| crystal | symmetry | system | method | result |
|---|---|---|---|---|
| Po2Sb2Te | #166 | - | r2SCAN+D4 | calculated bandgap energy 0.00 eV |
| CMn2(210) surface | #58 | - | DFT (PBEsol) | γ_surf 2.72 J m-2 |
| CuGa2Mn4Zn(01-18) surface | #166 | - | r2SCAN meta-GGA | work function 4.38 eV |
| Ba2CaIrO6 | #225 | - | r2SCAN+rVV10 | formation energy -2.46 eV atom⁻¹ |
| NbPSeTe3 | #15 | - | r2SCAN+rVV10 | atomic volume 26.1 A^3/atom |
| Pt2MnGa | I4/mmm | (114) surface | r2SCAN meta-GGA | work function 4.55 eV |
| Cr2SnTe5 | #11 | - | HSE06+D3 | volumetric mass density 6.61 g/cm3 |
| Cu2Se3 | #10 | - | PET-MAD, harmonic, on a structure that the potential relaxed and DFT didn't | minimum optical mode frequency at Γ from a machine-learning force field (MLFF, imaginary modes negative) 21 cm-1; maximum phonon frequency at Γ from a machine-learned interatomic potential (no NAC) 271 cm-1; lowest phonon frequency at cell-doubling wavevectors from a machine-learning potential (negative if imaginary) 13 cm-1; largest imaginary phonon frequency from a machine-learning potential (given as negative, 0 if none) 0 cm-1; MLIP maximum phonon frequency 271 cm-1; mean phonon frequency ⟨ω⟩ (MLIP) 142 cm-1 |
| CdTe5Zn4 | #119 | - | r2SCAN with spin-orbit coupling | r2SCAN spin splitting at the valence band maximum 0.000 meV; r2SCAN k-linear spin-splitting coefficient at the VBM 0.00 eV Å; r2SCAN Rashba fraction of the VBM spin texture 0.00 %; CBM spin splitting (r2SCAN) 0.000 meV; linear spin-splitting coefficient at the conduction band minimum (r2SCAN) 0.01 eV Å |
| FeO4Ru | #109 | - | r2SCAN meta-GGA | rigidity modulus 90 GPa; E 233 GPa |
| NO5P | #9 | - | HSE06+D3 | magnetization M 0.00 μ_B/atom |
| ScGaO2 | C2/m | - | r2SCAN meta-GGA | magnetization M 0.00 μ_B/atom |